Computed values

r²SCAN predicts that interstitial H in Ti16Os16Ir16Ga15Ge (Fmm2) has a binding energy of one added H atom of -0.87 eV, a volume that one added H atom takes up of 4.3 Å³ and a change of the cell's net moment with one H atom added of 0.00 μB.
r²SCAN gives interstitial H in Ca5In2Pb13 (P4/m) a binding energy of one added H atom of -0.47 eV, a volume that one added H atom takes up of 9.4 Å³ and a change of the cell's net moment with one H atom added of 0.00 μB.
r²SCAN gives interstitial H in Ni6RuPt5 (P4/mmm) a binding energy of one added H atom of -0.18 eV, a volume that one added H atom takes up of 3.4 Å³, a change of the cell's net moment with one H atom added of -0.05 μB and a net moment lost on adding one H atom of 0.05 μB.
r²SCAN predicts that interstitial hydrogen (Hᵢ) in Pt₄Zn₃Ge₄ (R3̄m) (remark: in a cell of 33 atoms) has a binding energy of one added H atom of -0.51 eV and a volume that one added H atom takes up of 2.6 Å³.
r²SCAN predicts that interstitial hydrogen (Hᵢ) in ordered MoGe₁.₅Si₀.₅ (P4mm) has a binding energy of one added H atom of -1.04 eV, a volume that one added H atom takes up of 3.1 Å³ and a change of the cell's net moment with one H atom added of 0.00 μB.
r²SCAN gives interstitial H in TiV7C8 (Fm-3m) a binding energy of one added H atom of -1.57 eV, a volume that one added H atom takes up of 3.6 Å³ and a change of the cell's net moment with one H atom added of 0.00 μB.
r2SCAN+U gives interstitial H in LiMnPO4 (Cmcm) a binding energy of one added H atom of -2.56 eV, a volume that one added H atom takes up of 7.5 Å³ and a change of the cell's net moment with one H atom added of 1 μB.
r²SCAN predicts that interstitial hydrogen (Hᵢ) in LaNiSn₃ (Cmmm) has a binding energy of one added H atom of -0.12 eV, a volume that one added H atom takes up of 0.2 Å³ and a change of the cell's net moment with one H atom added of 0.00 μB.
r²SCAN predicts that interstitial hydrogen (Hᵢ) in Ni₂BeSi (Fm3̄m) has a binding energy of one added H atom of -1.41 eV, a volume that one added H atom takes up of 3.8 Å³ and a change of the cell's net moment with one H atom added of 0.00 μB.
r²SCAN predicts that interstitial hydrogen (Hᵢ) in TaNiB₂ (Pnma) has a binding energy of one added H atom of -0.98 eV, a volume that one added H atom takes up of 2.2 Å³ and a change of the cell's net moment with one H atom added of 0.00 μB.
r²SCAN predicts that interstitial hydrogen (Hᵢ) in W₃TcSi₈ (P4/mmm) has a binding energy of one added H atom of -1.88 eV, a volume that one added H atom takes up of 3.9 Å³ and a change of the cell's net moment with one H atom added of 0.00 μB.
r²SCAN predicts that interstitial hydrogen (Hᵢ) in ZrTa₂C₃ (Fddd) has a binding energy of one added H atom of -1.68 eV, a volume that one added H atom takes up of 3.2 Å³ and a change of the cell's net moment with one H atom added of 0.00 μB.
r²SCAN gives interstitial H in TaWN (P4/nmm) a binding energy of one added H atom of -0.68 eV, a volume that one added H atom takes up of 2.0 Å³ and a change of the cell's net moment with one H atom added of 0.00 μB.
r²SCAN predicts that interstitial hydrogen (Hᵢ) in Re₉Al₈Si₁₀ (P4/nmm) has a binding energy of one added H atom of -1.66 eV, a volume that one added H atom takes up of 3.2 Å³ and a change of the cell's net moment with one H atom added of 0.00 μB.
r²SCAN predicts that interstitial H in CaHgSn (P63mc) (remark: in a cell of 12 atoms) has a binding energy of one added H atom of -0.87 eV and a volume that one added H atom takes up of 4.5 Å³.
r²SCAN predicts that interstitial H in Ni7Ir3 (C2/m) has a binding energy of one added H atom of -0.26 eV, a volume that one added H atom takes up of 2.4 Å³, a change of the cell's net moment with one H atom added of -0.46 μB and a net moment lost on adding one H atom of 0.46 μB.
r²SCAN gives interstitial hydrogen (Hᵢ) in Sc₆V₁₃C₁₈ (R3̄) a binding energy of one added H atom of 1.18 eV, a volume that one added H atom takes up of 0.4 Å³ and a change of the cell's net moment with one H atom added of 0.00 μB.
r²SCAN gives interstitial hydrogen (Hᵢ) in Ni₄Cu₂Be₃Si₃ (P3̄m1) a binding energy of one added H atom of -1.38 eV, a volume that one added H atom takes up of 3.7 Å³ and a change of the cell's net moment with one H atom added of 0.00 μB.
r²SCAN gives interstitial H in Yb6Nb34C39 (I4/m) a binding energy of one added H atom of 1.45 eV, a volume that one added H atom takes up of 0.6 Å³ and a change of the cell's net moment with one H atom added of 0.00 μB.
r²SCAN gives interstitial hydrogen (Hᵢ) in L12 TiCo₃ (Pm3̄m) a binding energy of one added H atom of 0.10 eV, a volume that one added H atom takes up of 1.1 Å³, a change of the cell's net moment with one H atom added of -1 μB and a net moment lost on adding one H atom of 1.00 μB.
r²SCAN predicts that interstitial hydrogen (Hᵢ) in orthorhombic MnCoGe has a binding energy of one added H atom of -0.44 eV, a volume that one added H atom takes up of 5.5 Å³, a change of the cell's net moment with one H atom added of 0.98 μB and a net moment lost on adding one H atom of -0.98 μB.
r²SCAN gives interstitial hydrogen (Hᵢ) in Pr₇Ni₃ (P6₃mc) (remark: 4f moments left out) a binding energy of one added H atom of 0.77 eV, a volume that one added H atom takes up of 6.5 Å³ and a change of the cell's net moment with one H atom added of 0.00 μB.
r²SCAN gives interstitial H in LuNiGa4 (Cmcm) a binding energy of one added H atom of -0.63 eV, a volume that one added H atom takes up of 3.9 Å³ and a change of the cell's net moment with one H atom added of 0.00 μB.
r²SCAN predicts that interstitial hydrogen (Hᵢ) in Ti₁₆B₃₁C (P6̄m2) has a binding energy of one added H atom of -1.63 eV, a volume that one added H atom takes up of 2.0 Å³ and a change of the cell's net moment with one H atom added of 0.00 μB.
r²SCAN gives interstitial H in Ti8N5 (P-4m2) a binding energy of one added H atom of 0.57 eV, a volume that one added H atom takes up of 0.0 Å³ and a change of the cell's net moment with one H atom added of 0.00 μB.
r²SCAN predicts that interstitial hydrogen (Hᵢ) in U₆Co (I4/mcm) has a binding energy of one added H atom of 0.02 eV, a volume that one added H atom takes up of 4.0 Å³ and a change of the cell's net moment with one H atom added of -2.83 μB.
r²SCAN gives interstitial H in FeCoPd10 (P3m1) a binding energy of one added H atom of 0.13 eV, a volume that one added H atom takes up of 3.2 Å³, a change of the cell's net moment with one H atom added of -0.72 μB and a net moment lost on adding one H atom of 0.72 μB.
r²SCAN gives interstitial H in Mg5Sn2 (Ibam) a binding energy of one added H atom of -0.02 eV, a volume that one added H atom takes up of 2.4 Å³ and a change of the cell's net moment with one H atom added of 0.00 μB.
r²SCAN gives interstitial H in Sm5Pt2In (I4/mcm) (remark: 4f moments left out) a binding energy of one added H atom of 1.11 eV, a volume that one added H atom takes up of 0.6 Å³ and a change of the cell's net moment with one H atom added of -1.27 μB.
r²SCAN predicts that interstitial hydrogen (Hᵢ) in Mn₉Fe₁₁Ge₁₂ (P6̄2m) has a binding energy of one added H atom of -0.12 eV, a volume that one added H atom takes up of -0.1 Å³, a change of the cell's net moment with one H atom added of -1.09 μB and a net moment lost on adding one H atom of 1.09 μB.
r²SCAN gives interstitial hydrogen (Hᵢ) in TiTaB₂ (Amm2) (remark: in a cell of 16 atoms) a binding energy of one added H atom of 0.08 eV and a volume that one added H atom takes up of 1.6 Å³.
r²SCAN predicts that interstitial hydrogen (Hᵢ) in MgZn₃Al₄B₄O₁₆ (Pm) has a binding energy of one added H atom of -3.03 eV, a volume that one added H atom takes up of 3.5 Å³ and a change of the cell's net moment with one H atom added of 1 μB.